Simulation summary

With r²SCAN+U+rVV10, we obtain for CsPbFe2Br8 (space group Cm) a magnetic moment of 0.0 μB per atom.
Calculations on Na3PbF6 (space group R3) with DFT (r2SCAN) yield a formation energy of -2.7 eV per atom.
With r²SCAN+rVV10, we obtain for La3P2 (space group P-3m1) an absorption of a small sphere in water (400 to 700 nm) of 13 μm²/μm³ and an absorption of a small sphere in water (700 to 1350 nm) of 13 μm²/μm³.
Calculations on YTa2Ru2 (space group I4/mmm) with DFT (r2SCAN) yield a unscreened plasma energy of free electrons of 3.58 eV, a least unscreened plasma energy over polarisations of 3.47 eV, a lowest plasmon of 15.19 eV, a sunlight absorbed by an opaque piece of 47 %, a daylight through a 10 nm film of 26 % and a width of hyperbolic range of 0.00 eV.
With DFT (r2SCAN), we obtain for Ti2NbMn2 (space group Cmcm) a resistivity times mean free path along worst axis of 30.0 ×10⁻¹⁶ Ω m² and a spin polarisation of current of -6 %.
Calculations on Y4RuRh2 (space group I4/mmm) with DFT (r2SCAN) yield a resistivity times mean free path along worst axis of 15.8 ×10⁻¹⁶ Ω m².
Calculations on Nb6MoRh (space group Pm-3) with DFT (r2SCAN) yield a nearest neighbours (Nb–Nb) of 2.59 Å, a nearest neighbours (Nb–Mo) of 2.89 Å and a nearest neighbours (Nb–Rh) of 2.90 Å.
With DFT (r2SCAN), we obtain for NbPd5Pt6 (space group Immm) a plasma frequency of 3.99 eV, a rms Fermi velocity of 2.88 ×10⁵ m/s, a resistivity times mean free path of 10.4 ×10⁻¹⁶ Ω m², a lowest plasma frequency of 3.86 eV, a highest plasma frequency of 4.17 eV and a resistivity times mean free path along best axis of 9.14 ×10⁻¹⁶ Ω m².
Calculations on C14H16Cl2N4O4 (space group C2/c) with hybrid DFT (HSE06) yield a calculated band gap of 4.0 eV.
Calculations on Ba2YWO6 (space group C2/m) with r²SCAN+U yield a sizes of spin moments (with spin-orbit coupling, W) of 0.40 μB.
Calculations on HfNbCuSi2 (space group C2/m) with DFT (r2SCAN) yield a shear modulus of 110 GPa, a Young's modulus of 274 GPa, a Poisson ratio of 0.25, a density of 8.61 g/cm³, a hydrostatic bulk modulus of 180 GPa and a universal anisotropy index of 0.14.
With r²SCAN + SOC, we obtain for Fr2LiScF6 (space group Fm-3m) a r2SCAN gap with the coupling of 6.63 eV.
Calculations on Ba2PdGe6 (space group P-3m1) with DFT (r2SCAN) yield a mean Bader basin volume (Ba) of 27.1 Å³, a mean Bader basin volume (Pd) of 20.5 Å³ and a mean Bader basin volume (Ge) of 24.0 Å³.
Calculations on Ba2ScAlSe5 (space group Cmc21) with r²SCAN + SOC yield a valence spin splitting of 0.00 meV and a conduction spin splitting of 0.00 meV.
Calculations on CrSnO4 (space group C2/m) with r²SCAN+U yield a gap slope with pressure of 6.5 meV/GPa, a calculated gap slope with log volume of -1.34 eV, a calculated least direct gap slope with log volume of -1.22 eV, a log moment slope with log volume of 1.33 and a hydrostatic bulk modulus of 207 GPa.
Calculations on SrAuIn4 (space group Cmcm) with DFT (r2SCAN) yield a colour CIELAB (L*) of 86, a colour CIELAB (a*) of 2, a colour CIELAB (b*) of 1 and a colour CIELAB (C*) of 2.